First-principles data

Cu3SSe3V (space group #160) | PBEsol | heat of formation -0.51 eV/atom
MoSSe (space group #8) | LDA (remark: doubtful: it includes the strain energy of another functional's geometry) | heat of formation -0.90 eV/atom